First-principles data

compound	case	theory	remark	result
reaction Rh(EtCp)(cod)* → Rh(EtCp)* + cod* on Rh(111) precovered with 7.6 O per nm²	1.57 nm² cell, cod: 1,5-cyclooctadiene	rev-vdW-DF2	this method missed its lab check on clean surfaces' barriers; the layer has a lower arrangement that the search missed; the search may have missed a lower arrangement of the layer; the path may rise further; only an estimate, as no saddle converged	TS energy vs. gas-phase reactant 0.01 eV
SiH2I2* → SiHI2* + H* on the Si-terminated NbSi2(10-12) surface with 7.8 CH3O/nm² preadsorbed	surface cell area 1.53 nm²	optB88-vdW//rev-vdW-DF2	the same calculation in rev-vdW-DF2 missed its lab check on clean surfaces' barriers; the barrier may be too high, as the path starts above the reactants' lowest state; the surface itself rearranges; the layer rearranges into a higher form than its reference, and a lower one may exist; the barrier may be too low, as DFT didn't follow the whole path	TS energy vs. gas-phase reactant 0.93 eV
(CH3)2NNH2* → CH3N(CH2)NH2* + H* on Mo(110) precovered with 8.0 Cl/nm²	surface cell area 1.12 nm²	RPBE//rev-vdW-DF2	the barrier may be too high, as the path starts above the reactants' lowest state	TS energy vs. gas-phase reactant 2.39 eV; ΔEa,app (covered − clean), with gas-phase reference states 2.37 eV
loss of one H atom from adsorbed H2O to the Ru(0001) surface, leaving OH* and H*, at a CO precoverage of 9.8 per nm²	surface cell area 1.02 nm²	r2SCAN+rVV10//rev-vdW-DF2	the same calculation in rev-vdW-DF2 missed its lab check on clean surfaces' barriers; any barrier to entering the layer is left out	TS energy vs. gas-phase reactant 0.24 eV
reaction SiH3N(CH3)2* → N(CH3)2* + SiH3* on Co/Si-terminated CoSi(100) precovered with 3.4 N(CH3)2 per nm²	surface cell area 1.17 nm²	RPBE//rev-vdW-DF2	the barrier may be too high, as the path starts above the reactants' lowest state	TS energy vs. gas-phase reactant 2.34 eV; ΔEa,app (covered − clean), with gas-phase reference states 2.10 eV
Ir(acac)(CO)2(ads) → Ir(CH3C(O)CC(CH3)O)(CO)2(ads) + H(ads) on Ir(211) at a preadsorbed O coverage of 7.7 nm⁻²	1.82 nm² cell, acac: acetylacetonate	optB88-vdW//rev-vdW-DF2	the same calculation in rev-vdW-DF2 missed its lab check on clean surfaces' barriers	TS energy vs. gas-phase reactant -0.01 eV; ΔEa,app (covered − clean), with gas-phase reference states 3.11 eV
reaction Ru(tmm)(CO)3* → Ru(CH2C(CH)CH2)(CO)3* + H* on Al-terminated RuAl(100) precovered with 22.3 Ru per nm²	1.61 nm² cell, tmm: trimethylenemethane	r2SCAN+rVV10//rev-vdW-DF2	the same calculation in rev-vdW-DF2 missed its lab check on clean surfaces' barriers; the program warned about an electronic state; the search may have missed a lower arrangement of the layer	TS energy vs. gas-phase reactant -5.16 eV
WOCl4* dissociation into WOCl3* and Cl* on the Si-terminated (112) surface of tetragonal WSi2 with 7.2 preadsorbed H atoms per nm²	surface cell area 1.24 nm²	RPBE//rev-vdW-DF2	the layer rearranges into a higher form than its reference, and a lower one may exist; any barrier to entering the layer is left out; DFT didn't follow the whole path	TS energy vs. gas-phase reactant 0.60 eV
surface step Mo(PF3)6* → Mo(PF3)5* + PF3* on Si-terminated tetragonal MoSi2(112) with a preadsorbed CH3 coverage of 3.6 nm⁻²	surface cell area 1.65 nm²	RPBE//rev-vdW-DF2	the barrier may be too high, as the path starts above the reactants' lowest state; only an estimate, as no saddle converged	TS energy vs. gas-phase reactant 2.41 eV; ΔEa,app (covered − clean), with gas-phase reference states 0.44 eV
surface reaction SiH2Cl2* → SiH2Cl* + Cl* on the silicon-terminated (111) face of C54-phase TiSi2 at an initial CH3CH(CH3)O coverage of 4.4 per nm²	surface cell area 1.36 nm²	RPBE//rev-vdW-DF2	the layer has a lower arrangement that the search missed; the surface itself rearranges; counts from the reactant's rearranged layer; the top may be too high, as its layer is in a higher form than the reactant's; the search may have missed a lower arrangement of the layer; getting through the layer probably has a higher barrier	TS energy vs. gas-phase reactant 2.46 eV
the reaction Ni(iPr-amd)2* → Ni(CH3CH(CH2)NC(CH3)NCH(CH3)CH3)(iPr-amd)* + H* on Al/Ni-terminated NiAl(110) precovered with 2.4 CH3 per nm²	1.64 nm² cell, iPr-amd: N,N'-diisopropylacetamidinate	r2SCAN+rVV10//rev-vdW-DF2	the same calculation in rev-vdW-DF2 missed its lab check on clean surfaces' barriers; any barrier to entering the layer is left out; DFT didn't follow the whole path	TS energy vs. gas-phase reactant -1.48 eV
reaction ScCp3* → ScCp2* + (Cp)* on Al/Sc-terminated Al3Sc(111) precovered with 2.5 (Cp) per nm²	surface cell area 2.03 nm²	rev-vdW-DF2	this method missed its lab check on clean surfaces' barriers; any barrier to entering the layer is left out; only an estimate, as no saddle converged	TS energy vs. gas-phase reactant -0.17 eV
the reaction CO* → C* + O* on Al/Co-terminated CoAl(110) precovered with 6.6 CO per nm²	0.91 nm² cell	r2SCAN+rVV10//rev-vdW-DF2	the same calculation in rev-vdW-DF2 missed its lab check on clean surfaces' barriers; the layer rearranges into a higher form than its reference, and a lower one may exist; any barrier to entering the layer is left out; the slab's lower magnetic state isn't used	TS energy vs. gas-phase reactant -0.28 eV
Si2H6* → SiH3SiH2* + H* on Cl-precovered, Si-terminated CoSi2(111) (9.9 Cl/nm²)	surface cell area 1.12 nm²	rev-vdW-DF2	this method missed its lab check on clean surfaces' barriers; the layer has a lower arrangement that the search missed; the surface itself rearranges; the layer rearranges into a higher form than its reference, and a lower one may exist; may include a further rebuilding of the surface; a lower path may have been missed	TS energy vs. gas-phase reactant 1.55 eV
SiH3Cl(ad) → SiH3(ad) + Cl(ad) on Ni/Si-terminated NiSi(111) precovered with CO at 8.6 × 10¹⁴ cm⁻²	surface cell area 1.16 nm²	optB88-vdW//rev-vdW-DF2	the same calculation in rev-vdW-DF2 missed its lab check on clean surfaces' barriers; the barrier may be too high, as the path starts above the reactants' lowest state; the surface itself rearranges; the layer rearranges into a higher form than its reference, and a lower one may exist	TS energy vs. gas-phase reactant 1.55 eV
the reaction SiH2I2* → SiH2I* + I* on Si-terminated PtSi(011) (axes b < a < c) precovered with 6.3 I per nm²	1.58 nm² cell	rev-vdW-DF2	this method missed its lab check on clean surfaces' barriers; the barrier may be too high, as the path starts above the reactants' lowest state; the layer rearranges into a higher form than its reference, and a lower one may exist	TS energy vs. gas-phase reactant 1.17 eV
reaction Cu(P(CH3)3)(acac)* → Cu(CH3C(O)CHC(CH2)O)(P(CH3)3)* + H* on Al-terminated θ-CuAl2(001) precovered with 5.5 CH3 per nm²	1.83 nm² cell, acac: acetylacetonate	RPBE//rev-vdW-DF2	the surface itself rearranges; the layer rearranges into a higher form than its reference, and a lower one may exist	TS energy vs. gas-phase reactant 1.93 eV; ΔEa,app (covered − clean), with gas-phase reference states 1.92 eV
reaction Ni(CH2CHCH2)(Cp)* → Ni(cyclo[CCHCHCHCH])(CH2CHCH2)* + H* on Ni-terminated δ-Ni2Si(100) (axes b < a < c) precovered with 3.8 Cl per nm²	surface cell area 1.05 nm²	RPBE//rev-vdW-DF2	the layer rearranges into a higher form than its reference, and a lower one may exist	TS energy vs. gas-phase reactant 1.67 eV